DFT results

formula & space group & case & functional & remark & result \\
\hline
gas-phase silylation Ni(Me-amd)2 + Si2H6 → Ni(Me-amd)(SiH3) + SiH3N(C(CH3)(NCH3))(CH3) & - & Me-amd: N,N'-dimethylacetamidinate & PW6B95-D3(BJ)//ωB97X-D3(BJ) & not checked against measurements & heat of reaction ΔH at 298 K 65.9 kJ/mol \\
bare θ-TaN(0001), ending in Ta & - & surface Ta atom (bonded to H and 3 N, and to N and C of the adsorbate; level with the adsorbate-free surface's top heavy atom; one of 2 alike) beside reacted SiMe2(NMe2)2 (split into C4H12NSi (on Ta) and C2H6N (on Ta)), adsorbate coverage of 1.12 per nm² & r2SCAN ΔSCF on r2SCAN+rVV10 geometries & its lab check passed, but had no case like this; the surface is metastable, as it has a lower form; other products may be lower & Ta 4f7/2 CLS relative to the substrate component -0.59 eV; initial-state term of ΔE_B(Ta 4f7/2) relative to the substrate line -0.18 eV; screening component of the substrate-referenced tantalum 4f7/2 binding-energy shift -0.41 eV \\
barium-doped Hf0.5Zr0.5O2, antipolar orthorhombic phase (Pbca), 3.12% of cation sites doped, 1.56% of oxygen sites vacant as compensation & - & Zr16Hf15BaO63 SQS supercell, one configuration, matched to the polar phase's (001) plane at +3% biaxial strain, own lowest-energy orientation & r2SCAN+rVV10 & - & average Bader charge of Ba 1.55 e; average Bader charge of Hf 2.73 e; average Bader charge of Zr 2.68 e; average Bader charge of O -1.35 e \\
bixbyite In2O3 & - & substitutional gallium on the indium site neighboring substitutional nitrogen on the oxygen site (GaIn–NO), charge +2, spin 1/2, on the In site with 6 O at a mean 2.19 Å, about C1 symmetry, nucleus: O with 1 Ga at 2.05 Å and 3 In at 2.16 to 2.20 Å, 2.92 Å from the atom with the most spin & HSE06 & - & integrated p spin density inside the atomic PAW sphere 0.016 electrons \\
RuCl2(CO)3* → RuCl2(CO)2* + CO* on CH3/Ru(0001) (CH3 precoverage = 3.9 nm⁻²) & - & 1.02 nm² surface supercell & r2SCAN+rVV10//rev-vdW-DF2 & the same calculation in rev-vdW-DF2 missed its lab check on clean surfaces' barriers; it may split as it lands & forward barrier E_a,fwd, referenced to the adsorbed reactant 0.20 eV \\
pristine Ir(111) & - & ordered monolayer of the carboxylic acid C7H5F9O2 (R-COOH → RCOO* + ½ H2, R = 1H,1H,2H,2H-perfluorohexyl), coverage 3.14 molecules nm⁻², 2 per surface cell & BEEF-vdW on rev-vdW-DF2 geometries & this kind of calculation missed its lab check; such changes were mostly too negative & coating-induced work function change 0.21 eV \\
a free-standing (10-10) film of 6 cation layers cut from wurtzite (P63mc) AlN & - & 3×2 cell, bare, doped with 1 Y for Al per 92 Å² cell, dopants in the middle layers & one-shot HSE06 on r2SCAN+rVV10 orbitals and geometries & not checked against measurements & solution energy (taking up rock-salt YN and giving off wurtzite AlN) 2.087 eV per Y \\
surface-hydroxylated anatase TiO2(001) (4.7 OH_t/nm²) & - & intact adsorbed HfI4, adsorbate coverage of 0.78 per nm² & r2SCAN on r2SCAN+rVV10 geometries & the real surface's full reconstruction is left out & change in vacuum level on adsorption (after minus before) 0.29 eV \\
VSi2 & #180 & free-standing (10-10) slab, 1.13 nm thick,, 17 atomic planes thick, silicon outermost on each side, initially 0.64 Å from the silicon plane beneath, conduction along [1-210] at 300 K & r2SCAN & not checked against measurements; magnetic here, unlike the bulk, perhaps spuriously; functionals differ widely on its moments & conductance per unit width in the ballistic limit 3.81 G₀/nm; ballistic electrical conductance divided by cross-section area 0.260 ×10¹⁵ S/m²; (G_bal/A)/(G_bal/A)_bulk 0.638; σ/σ_bulk (same constant τ) 0.750; majority-spin fraction of the ballistic conductance 59 % \\
nitrogen at the coincidence-lattice interface between Cu(111) and the Al-terminated (0001) face of wurtzite-structure AlN & - & 1 solute per 0.72 nm², 13:9 surface unit cell match, twist angle 13.9°, AlN strain -2.2% and -2.2% & r2SCAN & not checked against measurements; an idealized interface, with no sites tried inside the AlN; the conductor would break within itself first; includes a transfer of charge that parted faces wouldn't have & bulk-to-free-surface segregation energy of an interstitial solute, bulk Cu to AlN fracture surface (negative ⇒ segregation favoured) -3.92 eV \\
polar Pca2_1 Hf0.5Zr0.5O2(001) slab between the Zr faces of two ZrB2(0001) electrodes shorted together & - & 8 cation planes thick, ordered alloy, AlB2-type ZrB2 strained to fit the film, abrupt single-domain model, polarization counted from cubic fluorite, polarized from bottom to top, with one O moved from the film's outermost layer into the electrode at the top interface, one per 79 Å², neutral cell, planes counted from the interface that the polarization points away from & r2SCAN+rVV10 & not checked against measurements; the moved atom left the layer that it was put in; the film became distorted at an interface & band shift ΔE in cation layer 1 (defective minus pristine, Fermi levels aligned) 0.02 eV; band shift ΔE in cation layer 2 (defective minus pristine, Fermi levels aligned) 0.04 eV; band shift ΔE in cation layer 3 (defective minus pristine, Fermi levels aligned) 0.05 eV; band shift ΔE in cation layer 4 (defective minus pristine, Fermi levels aligned) 0.06 eV; band shift ΔE in cation layer 5 (defective minus pristine, Fermi levels aligned) 0.07 eV; band shift ΔE in cation layer 6 (defective minus pristine, Fermi levels aligned) 0.06 eV \\
the reaction SiBrCH3* → CH3* + SiBr* on Si-terminated ZrSi2(021) (axes c < a < b) & - & - & optB88-vdW//rev-vdW-DF2 & the same calculation in rev-vdW-DF2 missed its lab check & forward barrier E_a,fwd, referenced to the adsorbed reactant 1.41 eV \\